Calculated properties

compound & symmetry & functional & result \\
\hline
ZnAlCrS4 & Imma & DFT-r2SCAN & electron density-of-states effective mass 1.3 m₀; conduction-band effective DOS at 300 K 3.7e+19 cm^-3; gap to the next-higher conduction band in the same spin channel 0.00 eV; valence-band hole effective mass 1.1 m₀; m*_DOS,h 1.2 m₀; effective density of states in the valence band at 300 K 3.4e+19 cm^-3 \\
Co(ClO4)2 & R-3 & r2SCAN+rVV10 & number of 3d electrons per cobalt atom in filled states 7.2; Co 3d-band center vs. VBM (occupied states) -1.89 eV; number of 3p electrons per chlorine atom in filled states 1.4; Cl 3p-band center vs. VBM (occupied states) -8.92 eV; number of 2p electrons per oxygen atom in filled states 4.6; O 2p-band center vs. VBM (occupied states) -4.33 eV \\
ScMgZrAg & P4mm & DFT-r2SCAN & position of the reflectivity dip 510 nm; minimum reflectance of the dip 59 % \\
Y6Ru5Ga & Immm & DFT-r2SCAN & average Y Bader charge 1.51 e; average Ru Bader charge -1.60 e; average Ga Bader charge -1.10 e \\
V₆Zn & R3̄ & DFT-r2SCAN & closest V–V contact distance 2.49 Å; closest Zn–Zn contact distance 2.49 Å \\
Sc₅W₂C₇ & Cmmm & DFT-r2SCAN & spectral reflectance R(λ) at 450 nm 44 %; spectral reflectance R(λ) at 550 nm 42 %; spectral reflectance R(λ) at 633 nm 40 %; spectral reflectance R(λ) at 650 nm 39 % \\
Sr₂Pt₄GaAs₃ & P4̄m2 & DFT-r2SCAN & real part ε_1 of the complex permittivity for 633 nm light -3.2; imaginary part of the dielectric function at 633 nm 13 \\
K₂Bi₂SeS₃ & P1 & r2SCAN+rVV10 & electron density-of-states effective mass 0.75 m₀; conduction-band effective DOS at 300 K 1.6e+19 cm^-3; energy separation between the two lowest conduction bands 0.07 eV; valence-band hole effective mass 1.5 m₀; m*_DOS,h 1.9 m₀; effective density of states in the valence band at 300 K 6.4e+19 cm^-3 \\
MgRh3B & Imm2 & DFT-r2SCAN & real part ε_1 of the complex permittivity for 633 nm light -7.3; imaginary part of the dielectric function at 633 nm 26 \\
Mo₃Rh₃Pt₂ & Pmmm & DFT-r2SCAN & Fermi-level density of states 0.78 per eV per atom \\
YbPt₂B & P6₂22 & DFT-r2SCAN & magnetization M 0.04 μ_B/atom \\
MgSiO3 & Pbcn & DFT-r2SCAN & hole effective mass along [001] 2.1 m₀; effective mass of holes in the a direction 8.2 m₀; hole effective mass along b 20 m₀ \\
SrPt₂In & Pmma & DFT-r2SCAN & Sr 4d contribution to N(E_F) in states per eV per Sr atom 0.28; Pt 5d contribution to N(E_F) in states per eV per Pt atom 0.39; In 5s contribution to N(E_F) in states per eV per In atom 0.058; In 5p contribution to N(E_F) in states per eV per In atom 0.47 \\
SrRh2O4 & Pmmn & r2SCAN shifted to the HSE06 gap & RI at 589 nm (along a) 2.48; refractive index for 589 nm light polarised parallel to the b-axis 2.21; refractive index for 589 nm light polarised parallel to the c-axis 2.49 \\
NaPu(CO₃)₂ & Pmc2₁ & r2SCAN shifted to the HSE06 gap & long-wavelength limit of the optical refractive index n_∞ 1.70; high-frequency dielectric constant ε_∞ 2.90; real refractive index (589 nm) 1.72; Δn(λ → ∞) 0.117; birefringence at 589 nm 0.120; V-number 49 \\
DyNi10Si2 & P4/nmm & DFT-r2SCAN & Dy 5d contribution to N(E_F) in states per eV per Dy atom 0.19; Ni 3d contribution to N(E_F) in states per eV per Ni atom 0.81; Si 3p contribution to N(E_F) in states per eV per Si atom 0.22 \\
YAg₂Zn₃ & P6/mmm & DFT-r2SCAN & Im ε_inter at ħω = 3 eV 10; Im ε_inter at ħω = 5 eV 6.8 \\
SrHg₂Sn₂ & C2/m & DFT-r2SCAN & plasma frequency ω_p 2.89 eV; RMS Fermi velocity 6.81 ×10⁵ m/s; bulk resistivity × electron mean free path 41.8 ×10⁻¹⁶ Ω m²; min. plasma freq. 2.48 eV; maximum Drude plasma frequency 3.17 eV; figure of merit ρλ along the optimal transport axis 33.7 ×10⁻¹⁶ Ω m² \\
InAt & Cmcm & DFT-HSE06 & calculated E_g 1.01 eV \\
Y2PdCu3Al4 & P-4m2 & DFT-r2SCAN & shortest Cu–Al bond length 2.40 Å; shortest Pd–Al bond length 2.47 Å; shortest Y–Cu bond length 3.14 Å \\
K₂(NH₃)H₂ & Cm & r2SCAN+rVV10 shifted to the HSE06 gap & long-wavelength limit of the optical refractive index n_∞ 1.57; high-frequency dielectric constant ε_∞ 2.47; real refractive index (589 nm) 1.61; Δn(λ → ∞) 0.053; birefringence at 589 nm 0.062; V-number 22 \\
K₃LaTe₂O₉ & P6₃/mmc & DFT-r2SCAN & hole effective mass m_h* in the (001) plane 3.6 m₀; hole effective mass along [001] 6.2 m₀ \\
Y₆PS₅ & C2/m & DFT-r2SCAN & CIE L* 83; CIELAB red-green coordinate a* 0.00; b* (CIELAB color) 75; C* 75 \\
CsKSiSe₃ & C2/m & r2SCAN+rVV10 & number of 5p electrons per cesium atom in filled states 6.0; Cs 5p-band center vs. VBM (occupied states) -7.72 eV; number of 3p electrons per potassium atom in filled states 6.0; K 3p-band center vs. VBM (occupied states) -13.22 eV; number of 3p electrons per silicon atom in filled states 2.3; number of 4p electrons per selenium atom in filled states 4.8 \\